Ca2AuCu (P4/mmm), Zn substituting for Cu, 1 in 8 | HSE06 | ΔE_sub: -0.2 eV
Ta4AlC3 MAX phase | GAM | density of states N(E) averaged over approximately EF ± 0.4 eV: 0.316 states/eV per atom
PbTe2 (Pnnm), (100) face, 9.2 Å slab | rev-vdW-DF2 | electron work function: 4.4 eV
NiAs-type AlAs (P63/mmc), Bi substituting for Al, 4.17% Bi | HSE06 | density of states N(E) averaged over approximately EF ± 0.4 eV: 0.148 states/eV per atom
VWB4 (Pmmm) | SCAN (remark: doubtful: it includes the strain energy of another functional's geometry) | alloy formation enthalpy from the P6/mmm parent compounds VB2 and WB2: -10.09 meV atom⁻¹
Pb2SO4F2 (C2/c), substitutional Cl on the F site, 1 out of 8 | PBEsol | calculated widest gap in the density of states around EF: 3.575 eV | calculated energy gap between occupied and unoccupied states: 3.575 eV
NbNiAl2 (I-4m2), (100) face, 3.8 Å slab | r²SCAN | mean nearest-neighbour distance: 2.516 Å | distance between the top and bottom atomic planes of the slab: 2.728 Å | closest atom–atom distance: 2.459 Å
vacancy-ordered double perovskite Rb2HfCl6, (111) face, 17.5 Å slab | LDA | EA: 3.1 eV
Hg3ZnSe4 (I-42m) | r²SCAN | isotropic shear modulus μ (Hill approximation): 16.50 GPa | VRH Young's modulus: 44.87 GPa | elastic stiffness c11: 65.90 GPa | elastic stiffness c12: 47.18 GPa | elastic stiffness c13: 47.08 GPa | elastic stiffness c33: 65.28 GPa
CsNiI3 (P63/mmc), (10-10) surface, 20.5 Å film | r²SCAN (remark: not the ground state) | γ_surf: 0.1 J/m^2
Sr2N2Cl (C2/c) | PBEsol | enthalpy of formation: -1.3 eV per atom
MgPb4Se5 (C2/m), Li substituting for Pb (site 1 of 2), 1 in 12 | HSE06 (remark: doubtful: it includes the strain energy of another functional's geometry) | ΔE_sub: -0.3 eV
YAu (Cmcm) | TM | density of states N(E) averaged over approximately EF ± 0.2 eV: 0.776 states/eV per atom | mean Fermi velocity ⟨vF⟩: 3.624 10⁵ m/s
Pd5Ag4Zn (P4/mmm), (110) face, 6.0 Å slab | PBEsol | electron work function: 4.9 eV
Sr2Ag2NiO2Se2 (I4/mmm) | PBEsol+DMFT | maximum PM-phase persistent d-shell moment: 1.645 μB | largest instantaneous d-electron local moment: 1.733 μB
NbSn4S8Se2 (P-3m1), substitutional Sb on the Sn site (next to 3 S and 3 Se), 1 out of 16 | r2SCAN+rVV10 | ΔE_sub: 1.1 eV
beta-WP2, substitutional Li on the W site, 1 out of 12 | PBEsol | ΔE_sub: 1.6 eV
Be2Zr (P6/mmm) | HISS | calculated band gap: 0.0 eV
SnPb2CdS4 (P4/mmm) | PET-MAD-S 1.6 (machine-learned potential) | V/N: 25 Å³ per atom
K2CuO2 (I4/mmm), (100) face, 7.7 Å slab | LDA (remark: doubtful) | electron work function: 3.5 eV
TaNbNi2Al4 (Cm), substitutional W on the Ta site, 1 out of 4 | HSE06 | density of states N(E) averaged over approximately EF ± 0.4 eV: 0.484 states/eV per atom
Ca5Ag4Zn (P4/mmm), (101) face, 7.2 Å slab | r²SCAN | γ_surf: 0.8 J/m^2
AgCu5 (P4/mmm) | N12 | density of states N(E) averaged over approximately EF ± 0.4 eV: 0.276 states/eV per atom
KHBr2 (P63/mmc) | HSEsol | calculated lowest direct band-gap energy E_dir: 5.582 eV
NbMo3C2N2 (P-6m2) | optPBE-vdW | density of states N(E) averaged over approximately EF ± 0.4 eV: 0.273 states/eV per atom
Zr2Pt2AlBi (I-42d), (110) face, 8.9 Å slab | vdW-DF3-opt2 (remark: doubtful: it includes the strain energy of another functional's geometry) | γ_surf: 1.8 J/m^2
HfGeO4 (I41/a), (101) face, 8.8 Å slab | HSE06 | valence band maximum below the vacuum level: 7.2 eV
OsGa2 (Fddd), neutral Ga antisite on the Os site, 36-atom host supercell | r²SCAN | average nearest-neighbor outward relaxation at the defect site: 0.037 Å | largest host-atom relaxation distance: 0.053 Å
YNbO4 (P2/c), (010) face, 5.4 Å slab | PBEsol | EA: 3.1 eV
SrVO3 (P21/m), (010) surface, 5.9 Å film | HSE06 | calculated band gap: 3.3 eV
BeS (P-3m1) | r2SCAN+D3(BJ) | mh* (harmonic average over directions): 0.806 m₀ | isotropic shear modulus μ (Hill approximation): 25.20 GPa | VRH Young's modulus: 63.55 GPa | elastic stiffness c11: 174.4 GPa | elastic stiffness c12: 49.70 GPa | elastic stiffness c13: 6.21 GPa
ScHfIr2 (Immm) | PBEsol | bulk modulus K: 203 GPa